Simulation summary

- ordered Si$_{0.5}$Sn$_{0.5}$ (Fm$\bar{3}$m): MACE-MPA-0 (machine-learned potential) average volume per atom 22.2 A^3/atom
- Hf$_{3}$Si$_{5}$Ge (C2): r²SCAN average volume per atom 16.3 A^3/atom
- Pd-Cu-Ag compound Pd$_{5}$CuAg$_{4}$ (P4/mmm): GGA-PBEsol average volume per atom 15.0 A^3/atom
- SnGe$_{3}$Se$_{3}$Te (Pm), -1.2% equibiaxial strain in (001): rev-vdW-DF2 average volume per atom 25.5 A^3/atom